## electron-induced dipolar dissociation of gaseous SiClBrI2 into Br⁻ and SiClI2⁺
ωB97M-V//ωB97X-D3(BJ) results
remark: not checked against measurements
reaction threshold energy from thermochemistry at 0 K: 7.80 eV

## amorphous Ga-Zn-O with Ga:Zn = 2:1, O atom (bonded to 2 Ga and 1 Zn; 2.93 Å from the defect) at an O vacancy (charge +2; the missing O was bonded to 3 Ga; nearest metals Ga at 2.4 Å, Ga at 2.5 Å, Ga at 2.6 Å, Ga at 2.8 Å and Zn at 3.0 Å)
r²SCAN results
remark: such values missed their lab check; a learned potential made the glass; includes a lasting rearrangement of the glass
C_Q (e²qQ/h) of ¹⁷O: 5.62 MHz
asymmetry parameter η of the electric field gradient tensor: 0.08

## gas-phase ion-pair formation e⁻ + Sn(OtBu)3 → Sn(OtBu)2⁻ + OtBu⁺ (rearranged) + e⁻
B2GP-PLYP-D3(BJ)//ωB97X-D3(BJ) results
remark: not checked against measurements
reaction threshold energy from thermochemistry at 0 K: 6.67 eV

## clean amorphous InGaZnO4, C atom (in CH3; bonded to 3 H, and to 2 Zn of the surface) of the adsorbed product of the step AlMe2* → AlMe* + Me* (earlier: AlMe3 monomer dissociates at its bond to Me), coverage 0.86 per nm²
r2SCAN+rVV10 results
remark: one small patch, and a learned potential made the glass; the product may have lower forms
smallest bonded C–H distance: 1.09 Å
d_max(C–H): 1.10 Å
shortest C(adsorbate)–Zn(surface) bond length: 2.04 Å
maximum bond length r_max(C–Zn_surf): 2.22 Å
height above the topmost non-hydrogen atom of the adsorbate-free surface: 0.4 Å

## reaction TaH2(Cp)* → TaH2* + (Cp)* on Si-terminated TaSi2(10-12)
rev-vdW-DF2 results
remark: this method missed its lab check; the surface itself rearranges; the path may rise further; the barrier may be far too high, as the path may not begin at the reactant's lowest pose; only an estimate, as no saddle converged
activation energy from the adsorbed reactant: 2.66 eV

## Al3Ir in P63/mmc, interstitial N
r2SCAN + defect scattering theory results
remark: not checked against measurements; the lattice has imaginary phonons in one or more functionals; may not be converged with the cell's size
isotropic average of the dilute-limit defect resistivity per at.%: 35.1 μΩ cm per at.%
Δρ_0,a/c in the dilute limit: 32.7 μΩ cm per at.%
dilute-limit defect resistivity per at.% for current along c: 39.9 μΩ cm per at.%

## 4H-SiC (P63mc) with Sn on 6.25% of the C sites (3.0×10²¹ cm⁻³), periodic array of neutral dopants, site beside 4 Si (hexagonal), at the undoped r2SCAN lattice, site symmetry 3m, no spin-orbit coupling
TASK on r2SCAN geometries results
remark: not checked against measurements; another form is close in energy, and other methods may prefer it; the doped cell is a semimetal
calculated mean energy of the second-lowest impurity band in the gap (above the valence band edge): 2.10 eV
calculated bottom of the second-lowest impurity band in the gap (above the valence band edge): 1.37 eV
calculated top of the second-lowest impurity band in the gap (above the valence band edge): 3.24 eV
filling of the second-lowest impurity band in the gap: 82 %
share on Sn of the second-lowest impurity band in the gap: 34 %
share on Sn's neighbors of the second-lowest impurity band in the gap: 24 %

## reaction (MeCp)* + O* → cyclo[C(CH2)CHCHCHCH]* + OH* on Rh(211)
harmonic transition-state theory on rev-vdW-DF2 results
remark: this method missed its lab check on barriers
common logarithm of the rate constant of the forward reaction in s⁻¹ per site, at 200 °C and unit coverages: 2.8
common logarithm of the rate constant of the forward reaction in s⁻¹ per site, at 300 °C and unit coverages: 4.5
common logarithm of the rate constant of the forward reaction in s⁻¹ per site, at 400 °C and unit coverages: 5.7
log10(k_rev/s⁻¹) at 300 °C, per site at unit coverages: 0.9

## Ga2O3 in the amorphous phase, O atom (bonded to 3 Ga at 1.84 to 1.91 Å), defect-free, quenched sample 3
r2SCAN with semicore states results
remark: such values missed their lab check; a learned potential made the glass
C_Q (e²qQ/h) of ¹⁷O: 6.60 MHz

## gaseous GeMe2(OMe)2, name: dimethoxydimethylgermane
ωB97M-V//ωB97X-D3(BJ) results
E(cation, optimized) − E(cation, neutral geometry): -0.73 eV

## O vacancy with 2 F added, near the interface between amorphous SiO2 and the amorphous InGaZnO4 beneath it (model 2), 1.2 Å into the amorphous InGaZnO4 from interface 1
r²SCAN results
remark: one site in one model; not checked against measurements
E_bind(2 F) referenced to free atoms, positive for binding, q = 0 for both initial and final states: 9.83 eV

## non-crystalline In–Ga–Zn oxide with [In]:[Ga]:[Zn] = 2:1:3, O atom (bonded to 2 In and 2 Zn at 1.91 to 2.27 Å), defect-free, quenched sample 1
HSE06 on r2SCAN geometries results
remark: such values missed their lab check; a learned potential made the glass
C_Q (e²qQ/h) of ¹⁷O: -2.59 MHz